DFT results

| compound | space group | system | method | remark | result |
|---|---|---|---|---|---|
| orthorhombic intermetallic BaCaZnBi2 | Cmc21, #36 | +0.5% (001) biaxial strain | vdW-DF3-opt2 | - | strain energy 0.199 meV per atom; mean in-plane stress σ∥ (positive = tensile) 0.437 GPa |
| tetragonal NbSiSb | P4/nmm, #129 | - | PBEsol+DMFT | - | largest screened d-shell local moment in the paramagnetic phase 0.099 μB; largest instantaneous d-shell moment m_inst 1.715 μB; QP mass enhancement 1.065 |
| Zr2ZnSi | P4/mmm | - | r²SCAN | - | V/N 18.0 A^3/atom |
| A15 V3Ir | - | uniaxial strain ∥ [001]: +3% | HSE06 | without LO-TO splitting | highest Γ-point phonon frequency 320 cm^-1 |
| rhombohedral Rh4Sb3AsSe4 | R3, #146 | - | DD-r2SCANH+SOC | - | calculated VBM–CBM gap 0.95 eV |
| HfNi5 | Cmmm | - | PET-OMAD-S (machine-learned potential) | - | V/N 11.8 A^3/atom |
| alpha-krypton(II) fluoride | I4/mmm, #139 | at a pressure of 6 GPa | HSE06+D3 | without LO-TO splitting | highest Γ-point phonon frequency 545 cm^-1 |
| hexagonal intermetallic HfCuSn | P63mc, #186 | uniaxial strain ∥ [1-100]: +2% | PBEsol | - | DOS within ~0.2 eV of EF 0.376 states/eV per atom; strain energy 3.408 meV per atom; tension-positive uniaxial stress 3.021 GPa |